InGa2As2Sb (space group I-4m2) by DFT-PBEsol => atomic volume 26 Å3/atom
W4MoSi10 (space group Immm), Mo_W^0 (site 1 of 2), 30-atom supercell, elemental reference states by DFT-PBEsol => energy of formation -0.5 eV